Computed values

Formula	Space group	Case	Method	Remark	Result
elpasolite (AlNaK$_2$F$_6$)	-	-	mBJ	-	calculated E$_g$ (direct) 11.16 eV
ordered BeCdSe$_{1.5}$S$_{0.5}$	Cm	-	WC	-	hole effective mass (harmonic mean over directions) 0.336 m_0
BeO	P42/mnm	-2% uniaxial strain along [110]	MS0	-	E(ε) − E(0) 3.454 meV per atom; uniaxial stress (+ tensile, − compressive) -7.376 GPa
C54 TiGe$_2$	-	-1% biaxial strain parallel to (100)	PET-OMat-S (machine-learned potential)	-	minimum optical phonon frequency ω$_{min}$ at the Γ point (imaginary modes negative) 93.49 cm^-1
Sn2Bi2STe4	P-3m1	-	LAK	-	calculated band gap 0.66 eV
PdZr	Cmcm	-	DFT-PBEsol	-	calculated band gap 0.00 eV
MoTa$_2$Hf	P4/mmm	-	DFT-PBEsol	-	elastic stiffness constant C$_{13}$ 134.4 GPa; elastic stiffness constant C$_{33}$ 236.8 GPa; elastic stiffness constant C$_{44}$ 25.44 GPa; polarization-averaged intraband plasma energy 6.378 eV; basal-plane Drude plasma energy ħω_p 6.857 eV; ħω_p,c 5.291 eV
Ba$_3$Se$_2$Te	P$\bar{3}$m1	-	DFT-r2SCAN	-	formation energy -2.29 eV atom⁻¹
1T-VSe$_2$	-	-	rVV10	-	total magnetic moment per atom 0.26 μ_B/atom
ordered Hg$_{0.5}$Zn$_{0.5}$SnS$_2$	C2/m	-	DFT-PBEsol	doubtful: the gap is so narrow that the bands may be inverted	m$_e$* 0.35 m_0
LaRh2In2B	P4/mmm	-	SOGGA	-	formation energy -0.49 eV atom⁻¹
Sn$_8$Au$_2$PdNi	I4/mmm	-	TPSS	doubtful: it includes the strain energy of another functional's geometry	formation energy -0.19 eV atom⁻¹